amorphous phase of InGaZnO4 (3 K/ps quench), O atom (bonded to 1 In and 2 Ga; to 2 In and 2 Ga without the defect; 1.80 Å from the defect) at interstitial H (charge -1; as a hydroxyl; nearest metals Ga at 2.4 Å, Ga at 2.4 Å, In at 2.6 Å, In at 2.7 Å and In at 2.9 Å) by HSE06 on r2SCAN geometries (remark: such values missed their lab check; a learned potential made the glass; metals trap two of the electrons, and in HSE06 such forms are almost never as stable as charge +1) -> ¹⁷O quadrupole coupling constant (C_Q) 3.50 MHz